DFT results

According to DFT (r2SCAN), Cr2CoAg2S6 [No. 12] has a first-neighbor distance r(Co–S) of 2.25 angstrom, a first-neighbor distance r(Cr–S) of 2.33 angstrom and a first-neighbor distance r(Ag–S) of 2.37 angstrom.

At the DFT (r2SCAN) level, Y2Cu4GaGe3 [P-4m2] shows an ε_2 at 3 eV excluding the intraband (Drude) term of 13 and an ε_2 at 5 eV excluding the intraband (Drude) term of 8.7.

At the DFT (r2SCAN) level, ordered Hf2BiSb0.5As0.5 [No. 164] shows an ω_p of 2.37 eV, a √⟨v_F²⟩ of 4.09 ×10⁵ m/s, a bulk resistivity × electron mean free path of 39.0 ×10⁻¹⁶ Ω m², a minimum plasma frequency of 1.98 eV, a maximum plasma frequency of 2.55 eV and a figure of merit ρλ along the optimal transport axis of 33.9 ×10⁻¹⁶ Ω m².

According to DFT (r2SCAN), the 121Sb Mössbauer spectrum of Mn4Fe2Sb3 [P-4m2] has an average isomer shift relative to InSb of 1.72 mm/s.

According to DFT (r2SCAN), Ti2V4Al3C3 [C2/c] has an ω_p of 2.74 eV, a √⟨v_F²⟩ of 2.88 ×10⁵ m/s, a bulk resistivity × electron mean free path of 20.5 ×10⁻¹⁶ Ω m², a minimum plasma frequency of 1.73 eV, a maximum plasma frequency of 3.17 eV and a figure of merit ρλ along the optimal transport axis of 16.2 ×10⁻¹⁶ Ω m².

According to hybrid DFT (HSE06), CoCu2Rb3F9 [No. 8] has a calculated energy band gap of 3.03 eV.

According to DFT (r2SCAN), Rh9MnTa2 [No. 123] has a calculated band gap in the presence of spin-orbit coupling of 0.00 eV.

According to r2SCAN+U, Li2MnCl5 [Cm] has a splitting between the top valence band and the next same-spin band of 0.19 eV.

According to DFT (r2SCAN), NiSiSb [No. 14] has an average interband ε₂ between 800 and 2500 nm of 25.

According to DFT (r2SCAN), Zr2Ni6Ga [P-3m1] has a Zr 4d projected DOS at the Fermi level (states/eV per Zr atom) of 0.60, a Ni 3d projected DOS at the Fermi level (states/eV per Ni atom) of 0.43, a Ga 4s projected DOS at the Fermi level (states/eV per Ga atom) of 0.047 and a Ga 4p projected DOS at the Fermi level (states/eV per Ga atom) of 0.25.

At the DFT (r2SCAN) level, Pd2La4N [No. 12] shows a second-order elastic constant C44 of 27.9 GPa, a second-order elastic constant C55 of 22.3 GPa, a second-order elastic constant C66 of 18.2 GPa, a second-order elastic constant C15 of -3.7 GPa, a second-order elastic constant C25 of -2.2 GPa and a second-order elastic constant C35 of 4.4 GPa.

At the DFT (r2SCAN) level, RuBi2Ba3O9 [No. 2] shows an effective electron mass along a direction 8° from [010] of 0.39 m_e, a m_e* at 9° from the (100) plane normal of 1.2 m_e and an electron mass 22° off the c-axis of 4.2 m_e.